Computed values

K3Na4Hg4 [Immm, no. 71] was studied in r2SCAN meta-GGA, where its plasma energy equals 2.39 eV, its r.m.s. Fermi speed equals 4.58 ×10⁵ m/s, its interconnect figure of merit ρλ equals 42.6 ×10⁻¹⁶ Ω m², its ωp,min equals 1.69 eV, its ωp,max equals 2.70 eV and its resistivity–mean free path product along the best axis equals 34.4 ×10⁻¹⁶ Ω m². LaIr2Si4 [Pnma, no. 62] was studied in r2SCAN meta-GGA, where its plasma energy equals 3.02 eV, its r.m.s. Fermi speed equals 5.46 ×10⁵ m/s, its interconnect figure of merit ρλ equals 30.3 ×10⁻¹⁶ Ω m², its ωp,min equals 1.64 eV, its ωp,max equals 4.50 eV and its resistivity–mean free path product along the best axis equals 14.0 ×10⁻¹⁶ Ω m². Within r2SCAN meta-GGA, Ca5RhAg4 [P4/mmm, no. 123] is found to have a plasma energy of 4.92 eV, a r.m.s. Fermi speed of 5.90 ×10⁵ m/s, an interconnect figure of merit ρλ of 14.2 ×10⁻¹⁶ Ω m², an ωp,min of 4.69 eV, an ωp,max of 5.35 eV and a resistivity–mean free path product along the best axis of 12.6 ×10⁻¹⁶ Ω m². ScRuGe [Pnma, no. 62] was studied in r2SCAN meta-GGA, where its plasma energy equals 3.19 eV, its r.m.s. Fermi speed equals 2.68 ×10⁵ m/s, its interconnect figure of merit ρλ equals 14.0 ×10⁻¹⁶ Ω m², its ωp,min equals 2.33 eV, its ωp,max equals 4.03 eV and its resistivity–mean free path product along the best axis equals 9.56 ×10⁻¹⁶ Ω m². Within r2SCAN meta-GGA, CsCl-type NdTl is found to have a plasma energy of 3.57 eV, a r.m.s. Fermi speed of 4.76 ×10⁵ m/s and an interconnect figure of merit ρλ of 26.5 ×10⁻¹⁶ Ω m². Within r2SCAN meta-GGA, SrAuAs2 [Cmcm] is found to have a plasma energy of 5.23 eV, a r.m.s. Fermi speed of 8.00 ×10⁵ m/s, an interconnect figure of merit ρλ of 15.6 ×10⁻¹⁶ Ω m², an ωp,min of 1.94 eV, an ωp,max of 7.39 eV and a resistivity–mean free path product along the best axis of 8.56 ×10⁻¹⁶ Ω m². Sr6P2ON [C2/m, no. 12] was studied in r2SCAN+rVV10, where its plasma energy equals 2.62 eV, its r.m.s. Fermi speed equals 5.00 ×10⁵ m/s, its interconnect figure of merit ρλ equals 36.0 ×10⁻¹⁶ Ω m², its ωp,min equals 2.50 eV, its ωp,max equals 2.73 eV and its resistivity–mean free path product along the best axis equals 34.0 ×10⁻¹⁶ Ω m². Within r2SCAN meta-GGA, Hf3Ti2Sb3 [P63/mcm, no. 193] is found to have a plasma energy of 2.27 eV, a r.m.s. Fermi speed of 2.36 ×10⁵ m/s, an interconnect figure of merit ρλ of 24.9 ×10⁻¹⁶ Ω m², an ωp,min of 2.15 eV, an ωp,max of 2.49 eV and a resistivity–mean free path product along the best axis of 22.3 ×10⁻¹⁶ Ω m². Within r2SCAN meta-GGA, SrIr2As2 [I4/mmm, no. 139] is found to have a plasma energy of 4.38 eV, a r.m.s. Fermi speed of 5.94 ×10⁵ m/s, an interconnect figure of merit ρλ of 15.9 ×10⁻¹⁶ Ω m², an ωp,min of 4.19 eV, an ωp,max of 4.75 eV and a resistivity–mean free path product along the best axis of 13.6 ×10⁻¹⁶ Ω m². Within r2SCAN meta-GGA, Ce2TaS6 [P21/c, no. 14] is found to have a plasma energy of 0.44 eV, a r.m.s. Fermi speed of 0.51 ×10⁵ m/s, an interconnect figure of merit ρλ of 144 ×10⁻¹⁶ Ω m², an ωp,min of 0.30 eV, an ωp,max of 0.60 eV and a resistivity–mean free path product along the best axis of 83.3 ×10⁻¹⁶ Ω m². Within r2SCAN meta-GGA, ScRu3Ga2 [Cmmm, no. 65] is found to have a plasma energy of 4.47 eV, a r.m.s. Fermi speed of 3.98 ×10⁵ m/s, an interconnect figure of merit ρλ of 11.3 ×10⁻¹⁶ Ω m², an ωp,min of 3.82 eV, an ωp,max of 5.39 eV and a resistivity–mean free path product along the best axis of 8.44 ×10⁻¹⁶ Ω m². Within r2SCAN meta-GGA, Sc3ZrN4 [Cmmm, no. 65] is found to have a plasma energy of 5.07 eV, a r.m.s. Fermi speed of 8.62 ×10⁵ m/s, an interconnect figure of merit ρλ of 16.7 ×10⁻¹⁶ Ω m², an ωp,min of 4.92 eV, an ωp,max of 5.15 eV and a resistivity–mean free path product along the best axis of 16.2 ×10⁻¹⁶ Ω m².